Computed values

According to PBEsol ΔSCF on r2SCAN geometries, a vacant tungsten site next to an oxygen atom occupying a selenium lattice site in 2H-tungsten diselenide (2H polytype, at the measured lattice, charge -2, atom: Se with 2 W at 2.47 to 2.52 Å, 2.5 Å from the defect) (remark: such values missed their lab check, which had only other elements; the ground state's spin is unsure) has a core-level Se 3d binding-energy shift (relative to the perfect crystal) of -1.70 eV. At the r2SCAN ΔSCF level, substitutional selenium next to substitutional selenium in silicon-I (charge +2, atom: Se with 3 Si at 2.39 to 2.40 Å, part of the defect) (remark: such values missed their lab check, which had only other elements; one k-point can split like atoms by about 0.3 eV; less sure, as charge may have moved towards the hole) shows a core-level Se 3d binding-energy shift (relative to Se on Si's site at charge 0) of 0.46 eV and a final-state (screening) part of the Se 3d shift (relative to Se on Si's site at charge 0) of 0.32 eV.